Simulation summary

1. B2 NbRu(111) surface (space group Pm-3m): DFT-r2SCAN surface formation energy 2.3 J/m2
2. orthorhombic YCu2O2Cl (space group Cmmm): DFT-r2SCAN formation energy from the elements -1.9 eV per atom
3. Mn5Si3-type pentatitanium trisilicide: DFT-r2SCAN formation energy from the elements -0.8 eV per atom; vs observed: formation enthalpy -138.4 kcal/mol (298 K)
4. trigonal Y3Al4C5 (space group P3m1): DFT-r2SCAN (remark: the magnetic order is undecided) site magnetic moment (max.) 0.57 Bohr magnetons, magnetisation μ_0M 0.07 T, absolute DOS spin polarization at E_F 80 %, energy gain of the FM state over the most stable alternative spin configuration 0.6 meV per magnetic atom
5. V10Au2Al6C5 (space group R-3m): DFT-r2SCAN net spin moment 0.0 μB per atom
6. WSe2 doped to 10^20.51 cm⁻³ with niobium and grown at 1100 °C with the anion chemical potential a fraction 0.7 of the way from the anion-poor to the anion-rich limit: r²SCAN (remark: an upper limit) base-10 logarithm of the compensating charge per cubic centimeter 12
7. Au2MnAl (space group Fm-3m): DFT-r2SCAN net spin moment 1.0 μB per atom; vs observed: saturation moment per atom 1.05 μB (L21, spontaneous magnetisation at 4.2 or 5 K)
8. cerussite (lead(II) carbonate): DFT-r2SCAN hole self-trapping energy 0.85 eV, self-trapped hole (STH) level above E_v 2.02 eV